DFT (r2SCAN) run on Ta5Nb7 (Cmmm) finished: density = 11.94 g/cm³, energy above competing phases = 3 meV/atom, cohesive energy = 7.07 eV/atom, states at Fermi level = 1.35 per eV per atom
DFT (r2SCAN) run on Co8Ir15Zn9 (P3m1) finished: volume = 13.3 Å³/atom
DFT (PBEsol) run on Ti8VB18 (P6/mmm) finished: energy of formation = -1.09 eV/atom
hybrid DFT (HSE06) run on Tl2Ge4O9 (P63/m) finished: calculated band gap = 4.05 eV